DFT results

bare (111)-oriented copper surface, W atom (bonded to 4 N) of intact adsorbed W(NtBu)2(NMe2)2, adsorbed at a surface density of 0.67 × 10¹⁴ per cm² / r2SCAN ΔSCF on r2SCAN+rVV10 geometries (remark: its lab check passed, but had no case like this; its calibration, in a metal, may not carry over; less sure for a transition metal in a compound) / W 4f7/2 BE (vs. E_F, one-point calibration to experiment): 33.16 eV
bare (110)-oriented tantalum surface, W atom (in C5O5W; bonded to 5 C, and to 2 Ta of the surface) of reacted W(CO)6 (split into C5O5W (on Ta) and CO (on Ta)), adsorbed at a surface density of 0.81 × 10¹⁴ per cm² / PBEsol ΔSCF on r2SCAN+rVV10 geometries (remark: its lab check passed, but had no case like this; its calibration, in a metal, may not carry over; other products may be lower; less sure for a transition metal in a compound) / W 4f7/2 BE (vs. E_F, one-point calibration to experiment): 31.22 eV
bare (110)-oriented tungsten surface, surface W atom (bonded to 10 W, and to N of the adsorbate; 0.1 Å above the adsorbate-free surface's top heavy atom) beside intact adsorbed NEt3, adsorbed at a surface density of 0.88 × 10¹⁴ per cm² / r2SCAN ΔSCF on r2SCAN+rVV10 geometries (remark: its lab check passed, but had no case like this) / W 4f7/2 BE (vs. E_F, one-point calibration to experiment): 31.28 eV / W 4f7/2 core-level shift with respect to the substrate line: -0.11 eV / initial-state term of ΔE_B(W 4f7/2) relative to the substrate line: 0.08 eV / relaxation contribution to the W 4f7/2 chemical shift with respect to the substrate peak: -0.19 eV
bare, unpassivated (100) TiN, W atom (in C10H24N3W; bonded to 3 N, and to N of the surface) of the adsorbed product of the step W(NtBu)2(NMe2)2 → W(NtBu)2(NMe2)* + NMe2*, adsorbed at a surface density of 0.86 × 10¹⁴ per cm² / r2SCAN ΔSCF on r2SCAN+rVV10 geometries (remark: its lab check passed, but had no case like this; its calibration, in a metal, may not carry over; the product may have lower forms; less sure for a transition metal in a compound) / W 4f7/2 BE (vs. E_F, one-point calibration to experiment): 32.51 eV